At the rev-vdW-DF2 level, a 5-layer stack of WSe2 in AbA BaB AcA CaC AcA stacking (sites lettered from the bottom, anions in capitals) (remark: not checked against measurements) shows a valence band maximum with respect to the top-surface vacuum level of -5.104 eV and an E$_{CBM}$ − E$_{vac}$ (top side) of -4.072 eV.